Simulation summary

crystal	system	method	remark	energy of the transition state less that on the clean surface, both relative to the gas [eV]
reaction Ru(Me-amd)2(CO)2* → Ru(CH3NC(CH3)NCH2)(Me-amd)(CO)2* + H* on Ru(0001) precovered with 12.6 Si per nm²	1.59 nm² cell, Me-amd: N,N'-dimethylacetamidinate	optB88-vdW//rev-vdW-DF2	the same calculation in rev-vdW-DF2 missed its lab check on clean surfaces' barriers; the layer has a lower arrangement that the search missed; the surface itself rearranges; the search may have missed a lower arrangement of the layer; the clean surface was searched harder than the layer; it binds differently on the clean surface; the clean surface's cell may differ in width	3.59